DFT results

tetragonal Mg<sub>4</sub>GaSn<sub>5</sub> (space group P4/mmm, No. 123), under uniaxial strain of +1% in the [110] direction | DFT (PBEsol) | R at 589 nm 76.73 % | 589 nm refractive index 2.486 | extinction coefficient κ (λ = 589 nm) 5.530 | 193 nm refractive index 0.216 | extinction coefficient κ (λ = 193 nm) 1.969